Calculated properties

| compound | symmetry | case | theory | remark | heat of formation [eV atom⁻¹] |
|---|---|---|---|---|---|
| HgZn5Se2Te4 | P3m1 | - | AM05 | doubtful: it includes the strain energy of another functional's geometry | -0.4 |
| TlHF2 | R-3m | - | RPA@r2SCAN | doubtful: it includes the strain energy of another functional's geometry | -1.7 |
| Cd3MgO | Pm-3m | - | MACE-MPA-0 (machine-learned potential) | - | -0.3 |
| Ni4Cu3 | I4/mmm | - | MACE-MPA-0 (machine-learned potential) | - | 0.0 |
| YSc2P3 | I4/mmm | - | HSE06 | doubtful: it includes the strain energy of another functional's geometry | -1.7 |
| LaScAl2O6 | P-3m1 | - | r²SCAN | - | -3.4 |
| BaSr2MgSb2O | I4mm | - | SCAN | doubtful: it includes the strain energy of another functional's geometry | -1.5 |
| InAlPSb | P2_1/m | - | PET-OMat-S (machine-learned potential) | - | -0.1 |
| Ir2CuAl | P4/mmm | - | PBEsol | - | -0.4 |
| PbHg4Se2Te3 | I-4m2 | - | r²SCAN | - | -0.2 |
| SrIr2SiGe | I4mm | - | PBEsol | - | -0.8 |
| Ta2OsIr2NiZn2 | P-4m2 | - | r²SCAN | doubtful: it relaxed to a cell whose proportions differ from the given one's by over 8% | -0.4 |
| Hf3TaSiGe | Aem2 | - | HSE06 | doubtful: it includes the strain energy of another functional's geometry | -0.7 |
| Hf3TaAl2C2 | P-3m1 | P-3m1 site ordering, fraction of unlike pairs = 17% | HSE06 | doubtful: it includes the strain energy of another functional's geometry | -0.8 |
| CaPbTe2 | P4/mmm | - | PET-MAD-S 1.6 (machine-learned potential) | - | -1.2 |
| RbAsBr4 | C2 | - | r²SCAN | - | -1.1 |
| Ba4CuAgSb2O8 | I4/mmm | - | BLYP | doubtful: it includes the strain energy of another functional's geometry | -1.7 |
| Y2TaN3O | Immm | - | PBEsol | - | -1.8 |
| Co8Pt | I4/mmm | - | MACE-MPA-0 (machine-learned potential) | - | 0.0 |
| Zr2GeC MAX phase | - | - | LDA | doubtful: it includes the strain energy of another functional's geometry | -0.9 |
| LuInH4F2 | I4/mmm | - | HSE06 | - | -1.2 |
| RbGeBi | P63mc | - | r²SCAN | - | -0.2 |
| HfTi2Cr2N5 | R3m | - | SevenNet-l3i5 (machine-learned potential) | - | -1.2 |
| IrRh7 | Fm-3m | - | SCAN | doubtful: it includes the strain energy of another functional's geometry | 0.0 |
| Na6PNbS8 | P-4m2 | - | r²SCAN | - | -1.1 |
| ScSbSTe2 | Cm | - | LDA | doubtful: it includes the strain energy of another functional's geometry | -0.4 |
| BaSrCu2O8 | P1 | - | PBEsol | - | -1.2 |
| Mg3Pd4Ga2 | P-3m1 | - | r²SCAN | - | -0.6 |
| Al4NP2As | Pmm2 | - | PBEsol | - | -0.6 |
| PbSi3 | P-4m2 | - | MACE-MPA-0 (machine-learned potential) | - | 0.3 |
| Sr2RhFeSi2 | P-4m2 | - | r²SCAN | - | -0.5 |
| C3Te8 | P-1 | - | rev-vdW-DF2 | - | 0.6 |